amorphous Ga-Zn-O with Ga:Zn = 1:1, Ga atom (bonded to 4 O; 3.04 Å from the defect) at an O vacancy with one H 2.8 Å away (charge -1; as H on metal; the missing O was bonded to 2 Ga and 1 Zn; the metals nearest to the vacant site are Ga at 1.5 Å, Zn at 1.9 Å, Ga at 2.1 Å, Zn at 3.3 Å and Ga at 3.4 Å)
functional: HSE06 on r2SCAN geometries
remark: such values missed their lab check; a learned potential made the glass; metals trap two of the electrons
nuclear quadrupole coupling constant C_Q of ⁷¹Ga: 23.4 MHz

amorphous SiO2 with a surface OH concentration of 4.1 per nm², reaction O-H* + O-SiH2Me* → (O)2SiHMe* + H2 (later ligand exchange; following O-H* + SiH3Me → O-SiH2Me* + H2; the grafted Si is bonded to one O of the surface), in-plane supercell area 1.45 nm²
functional: ωB97M-V//r2SCAN+rVV10 with a CCSD(T) cluster correction
remark: r2SCAN+rVV10 missed its lab check on barriers; one patch of a glass that a learned potential made
energy barrier: 1.63 eV
reverse activation barrier measured from the adsorbed final state: 2.44 eV

rutile titanium(IV) oxide in P4_2/mnm, Re-for-Ti substitution, μ_tot(q = +1) = 2 μB, μ_tot(q = 0) = 3 μB, q = +1 in a metastable atomic configuration
functional: DD-r2SCAN
remark: the carrier changes its orbital on the way; depends on the cell's size; the host also self-traps holes; such barriers missed their lab check, and real ones can be far lower
non-radiative hole-capture barrier by Marcus theory, starting from charge state 0: 0.72 eV

Ir(111) surface with a (2×2) overlayer of O in fcc hollows at 0.25 ML coverage, band of the C-C stretch of CH bonded to two C and Ru (mixed with the bend of CH bonded to two C and Ru; the higher in wavenumber of 2 such; 2 modes per cell) at the reacting site after the step RuCp2 → Ru(C5H5)* + C5H5*, 1.0 nm² per periodic cell
functional: r2SCAN+rVV10
remark: such values missed their lab check in r2SCAN+rVV10; the product may have lower forms
harmonic wave number of the lowest-energy mode in the band: 1362 1/cm
harmonic wavenumber of the highest mode in the band: 1378 1/cm

bare α-Al2O3(1-102), ordered monolayer of the carboxylic acid C11H5F17O2 (R-COOH → RCOO* + H*, R = 1H,1H,2H,2H-perfluorodecyl, H* on a surface anion), 3.08 molecules per nm², 3 per cell
functional: optB88-vdW on rev-vdW-DF2 geometries
remark: this kind of calculation missed its lab check; such changes were mostly too negative
WF shift vs. uncoated substrate (flat-band vacuum-level step): -0.07 eV

amorphous Ga2O3 with one O atom replaced by F, O site, first coordination shell in the undefected structure: 3 Ga at 1.83, 1.91, 1.92 Å
functional: HISS
remark: a learned potential made the glass; not checked against measurements; one site in one model
Fermi level, counted upwards from the conduction band minimum, at which the ion takes two electrons and parts into a neutral O vacancy and a distant ion (charge +1): -0.66 eV

fluorine-on-oxygen substitutional defect in amorphous indium-gallium-zinc oxide (In:Ga:Zn molar ratio of 5:1:3), in place of an O atom that was bonded to two Zn (1.90, 2.10 Å) and two In (2.11, 2.15 Å)
functional: HSE
remark: a learned potential made the glass; not checked against measurements; one site in one model
Fermi level, counted upwards from the conduction band minimum, at which the ion takes two electrons and parts into a neutral O vacancy and a distant ion (charge +1): 0.80 eV

bimolecular oxidative-addition reaction between IrH(CO)3(g) and CH3OH(g) producing IrH2(CH3O)(CO)3(g)
functional: PW6B95-D3(BJ)//ωB97X-D3(BJ)
remark: the same calculation in ωB97M-V missed its lab check on transition metals' reaction enthalpies
enthalpy of reaction at 298 K: 17.5 kJ mol⁻¹

Pd diffusion along the coincidence interface of Cu(111) with β-Si3N4(0001), periodic interface cell with 9:1 surface cells, 0° between the lattices, Si3N4 strain -0.3% × -0.3%
functional: GGA-PBEsol
remark: the same calculation in r2SCAN missed its lab check; an idealized interface
segregation energy referenced to the solute's lowest-energy site in bulk Cu (negative values favor segregation): -0.12 eV

thermal ALD of Ru on Ru(10-11) from Ru(PhEt)(chd), then O2, doses: 10 Pa for 2 s then 100 Pa for 10 s, with 5 s purges, PhEt: ethylbenzene, chd: 1,3-cyclohexadiene
functional: a mean-field microkinetic model on rev-vdW-DF2 (worse than guessing on published processes)
remark: this model missed its lab check; the model has no sink for the precursor's carbon, so any that stays limits growth; saturation is unsure, as dense layers rebuild the surface; self-limited growth
net Ru growth per cycle at 200 °C: 6.2 atoms/nm²
net Ru growth per cycle at 300 °C: 2.9 atoms/nm²
net Ru growth per cycle at 400 °C: 3.1 atoms/nm²

uncoated GaN(10-10) substrate, ordered monolayer of the phosphonic acid C6H2F5O3P (R-PO(OH)2 → RPO3H* + H*, R = pentafluorophenyl, H* on a surface anion), 1-molecule cell, 3.04 molecules/nm²
functional: rev-vdW-DF2
remark: this kind of calculation missed its lab check; such changes were mostly too negative; protons moved, so the layer isn't quite the equation's product
WF shift vs. uncoated substrate (flat-band vacuum-level step): 1.95 eV

amorphous In-Ga-Zn oxide (In:Ga:Zn = 3:2:1), O atom (neighbours Ga at 1.85 Å (which has 4 O), Ga at 1.93 Å (5 O), In at 2.17 Å (6 O)), defect-free, quenched sample 7, 1 eV broadening, energy scale calibrated to ZnO's measured peak
functional: r2SCAN with a full core hole
remark: such values missed their lab check; a learned potential made the glass
O K-edge onset energy (σ = 0.25 Mb): 532.22 eV
O K-edge absorption centroid position in the 528–548 eV window: 538.64 eV
O K-edge XAS peak position (1st of 3 peaks): 534.0 eV
O K-edge NEXAFS peak energy (2nd peak out of 3): 537.0 eV
O K-edge photoabsorption peak location (no. 3 of 3): 541.4 eV

SiCl4* → SiCl3* + Cl* step on Ni/Si-terminated NiSi(111) carrying 1.3 preadsorbed N,N'-diisopropylacetamidinate (iPr-amd) ligands per nm², 1.54 nm² cell, iPr-amd: N,N'-diisopropylacetamidinate
functional: RPBE//rev-vdW-DF2
remark: DFT didn't follow the whole path; the reactant is unbound in this method, so this means little
energy barrier for the surface reaction from the adsorbed initial state: 1.54 eV

initially bare GaAs(110), after adsorbing 0.7 O per nm², removal of one surface atom as Ga(g), 1.35 nm² cell
functional: rev-vdW-DF2//r2SCAN+rVV10
remark: not checked against measurements; a rebuilt layer, which a real surface needn't reach; an upper bound
removal energy at the easiest site found, with any ligands taken from the surface: 4.71 eV

oxidative attack of H2SO5 in water on the Si–Si bond of SiH2-Si at a (100)-type edge of the hydrogen-terminated Si10 cage model of silicon, one-step oxidation mechanism, with 3 additional explicit waters, etchant as a preformed complex at 1 M
functional: ωB97M-V/SMD//B3LYP-D4
remark: this method missed its lab check
Gibbs energy of activation at 25 °C taken as the largest increase from the reactants or any preceding minimum: 142.8 kJ mol⁻¹
log10 of the per-bond transition state theory rate in s⁻¹ at 25 °C with 1 M preformed etchant complex: -12.2

β-Si3N4(0001) (NH2: 6.0 nm⁻², NH: 6.0 nm⁻²), band of the antisymmetric N-H stretch of NH2 bonded to Hf (3 modes per cell) at the reacting site after the step N-HfCl(NH2)2* + NH3 → N-Hf(NH2)3* + HCl (earlier: HfCl4 binds at N-H and loses Cl as HCl, then NH3 replaces the grafted group's Cl with NH2, releasing HCl (twice)), 1.5 nm² per periodic cell
functional: GGA-PBEsol
remark: not checked against measurements; the product may have lower forms
integrated IR absorption intensity per cell, polarised along the surface normal: 0.2 km/mol

a 6-atom Mg cluster on bare C54-TiSi2(001), lowest form found, unreacted with the surface
functional: GGA-PBEsol
remark: the same calculation in r2SCAN+rVV10 missed its lab check; a larger cell may hold a lower, longer shape; rests on an intact structure that is metastable against reacting with the surface; the thin slab distorts; the surface is metastable, as it has a lower form
−E_form per atom of the adsorbed cluster, relative to isolated adatoms (positive = stable): 0.49 eV
adatom detachment energy (one atom, final state an isolated adatom): 0.58 eV
ΔE per atom relative to bulk metal: 0.04 eV
cohesive energy per atom of the adsorbed cluster, including its bonding to the surface, vs. free atoms (positive = bound): 1.67 eV
splitting energy into 4-atom + 2-atom adsorbed clusters: 0.70 eV
splitting energy into 3-atom + 3-atom adsorbed clusters: 0.52 eV

bilayer of boron phosphide on MoSSe (S-Mo-Se from the bottom) sliding from AbA Bc to AbA Ca stacking, bottom-up stacking notation, uppercase anions, strained into a commensurate 1×1 cell
functional: rev-vdW-DF2
remark: not checked against measurements; only one of the two stackings is stable, so it can't switch
change in the electrostatic potential jump, upper minus lower vacuum: 21.2 mV
switchable out-of-plane polarization P_2D (half the absolute change in dipole per area): 0.094 pC/m

(CH3)2NNH2* → CH3N(CH2)NH2* + H* on Co(0001)
functional: rev-vdW-DF2
remark: this method missed its lab check
energy barrier for the surface reaction from the adsorbed initial state: 0.79 eV
apparent activation energy relative to the gas-phase reactant: -0.53 eV

NH3* → NH2* + H* on Ru/Si-terminated CsCl-type RuSi(110) with 10.3 Si/nm² preadsorbed, slab cell with a surface area of 0.97 nm²
functional: rev-vdW-DF2
N–H distance in the transition state, breaking bond: 1.40 angstrom
magnitude of the imaginary vibrational wavenumber at the saddle point, slab kept rigid: 1143 1/cm
net Bader charge of the adsorbate at the transition state: -0.47 e
ΔZPE‡ (forward): -0.18 eV

hexagonal lanthanum sesquioxide, O self-interstitial complexed with a Zr-for-La substitution, defect charge +2, electron spin 1/2, point symmetry ~C1
functional: HSE
sum of La atomic spin populations: -0.01 electrons
sum of O atomic spin populations: 1.02 electrons
sum of Zr atomic spin populations: -0.01 electrons

AlN (aluminium nitride), Al-site vacancy complexed with a B-for-Al substitution, charge -1, spin 1, about C1 symmetry, nucleus: Al with 4 N at 1.87 to 1.95 Å, 1.95 Å from the atom with the most spin
functional: r2SCAN on HSE06 geometries
remark: the isotropic part lacks core polarization
²⁷Al Fermi contact coupling A_iso: -12.8 MHz
²⁷Al anisotropic hyperfine constant b (A∥ = a + 2b): 0.35 MHz

4H-SiC (P63mc) doped with 7.6×10²⁰ cm⁻³ Ti (1.56% of the Si sublattice), dopants: neutral and periodic, site: quasi-cubic, neighbors: 4 C, lattice: undoped r2SCAN, site symmetry: 3m, SOC: off
functional: HSE06 on r2SCAN geometries
remark: not checked against measurements; another form is close in energy, and other methods may prefer it
host-core-aligned shift of the valence band maximum (VBM) with doping: -0.047 eV
VBM spectral weight: 97 %
Ti character of the VBM: 0.8 %
dopant-induced CB edge shift (host-core reference): -0.049 eV
spectral weight retained by the conduction band edge: 78 %
CBM weight on Ti: 11 %

reaction MoCp2Cl2* → MoCpCl2* + (Cp)* on Mo(110) precovered with 14.3 Zn per nm², slab cell with a surface area of 1.75 nm²
functional: rev-vdW-DF2
remark: this method missed its lab check on clean surfaces' barriers; the path may rise further; only an estimate, as no saddle converged
energy barrier for the surface reaction from the adsorbed initial state: 1.55 eV
apparent activation energy relative to the gas-phase reactant: 0.32 eV

hydroxylated monoclinic HfO2(-111), with 2.3 terminal OH and 2.3 bridging OH per nm², Br atom (bonded to Br, and to Hf of the surface) of intact adsorbed Br2, coverage 0.76 per nm²
functional: PBEsol ΔSCF on r2SCAN+rVV10 geometries
remark: its lab check passed, but had no case like this; less sure, as electrons probably drifted into a level that the hole pulls down
binding energy E_b of the bromine 3d5/2 level with respect to the vacuum level of the surface without adsorbates (calibrated to one measured line): 75.39 eV

AlH3(N(CH3)3) adsorbed on the Al/Co-terminated (110) surface of CoAl, precovered with 6.6 CO/nm², slab cell with a surface area of 0.91 nm²
functional: rev-vdW-DF2
maximum Al–H bond distance in the adsorbate: 1.78 angstrom

InP (indium monophosphide) in F-43m, Ni_In at the In core of the Lomer edge dislocation, Burgers vector 1/2⟨110⟩, line along ⟨110⟩, glide plane (001), core structure: 5/7 ring, one defect per 16.7 Å of line
functional: r²SCAN
remark: not checked against measurements; the crystal between the cell's cores is strongly sheared
(0/-1) transition level above the bulk valence band maximum for the defect in bulk material: 0.40 eV

monoclinic zirconium(IV) oxide in P2_1/c, Ir-for-Zr substitution, spin-polarized, total moment 1 μB at charge state -2 and 0 μB at charge state -3
functional: r²SCAN
remark: one charge is never the lowest (negative U); such barriers missed their lab check, and real ones can be far lower
classical electron capture barrier at charge -2 from the configuration coordinate diagram: 0.03 eV
Marcus activation energy for electron capture by the defect in charge state -2: 0.02 eV

amorphous In-Ga-O with In:Ga = 1:1, Ga atom (bonded to 4 O; 3.44 Å from the defect) at an O vacancy holding one H (charge +1; as H on metal; the missing O was bonded to 1 In and 2 Ga; nearest metals Ga at 1.9 Å, Ga at 1.9 Å, In at 2.4 Å, In at 3.4 Å and Ga at 3.5 Å)
functional: r²SCAN
remark: not checked against measurements; a learned potential made the glass; without the cell's charged background, about 0.2 eV higher per unit of positive charge; with the core hole its sign may differ
initial-state Ga 1s binding energy relative to the average for gallium in the defect-free film: 0.26 eV
initial-state ΔBE(Ga 1s) vs. the same atom without the defect: 0.17 eV

TaSi2 (tantalum disilicide) in P6_222, vacancy-assisted Sb migration, on the Si sublattice, in a pair with one Si vacancy
functional: r²SCAN
Bader charge on Sb in the most stable configuration: -0.41 e
Sb magnetic moment in the lowest-energy configuration: 0 μ_B
ΔV_rel (ground state): 7.1 Å³
shortest Sb-Ta distance in the lowest-energy state: 2.65 angstrom
shortest Sb-Si distance in the lowest-energy state: 2.69 angstrom

bixbyite diindium trioxide, vanadium-for-In substitution, charge +1, spin 1/2, on the In site with 6 O at a mean 2.19 Å, about C2 symmetry, nucleus: In with 6 O at 2.11 to 2.38 Å, 3.39 Å from the atom with the most spin, mean of 2 alike
functional: DD-PBE0 on HSE06 geometries
e²Qq/h of ¹¹⁵In: -109 MHz
integrated spin magnetization in the atom's Voronoi volume: 0.001 electrons

non-crystalline In–Ga–Zn oxide with [In]:[Ga]:[Zn] = 3:1:1, In atom (bonded to 5 O; 3.88 Å from the defect) at interstitial H (charge -1; as a hydroxyl; nearest metals Ga at 2.4 Å, In at 2.5 Å, In at 2.6 Å, Ga at 2.9 Å and In at 3.1 Å)
functional: HSE06 on r2SCAN geometries
remark: such values missed their lab check, which had only other elements; a learned potential made the glass; it may ionize in a larger cell; metals trap two of the electrons, and in HSE06 such forms are almost never as stable as charge +1; includes a lasting rearrangement of the glass
¹¹⁵In quadrupole coupling C_Q (eQV_zz/h): 135 MHz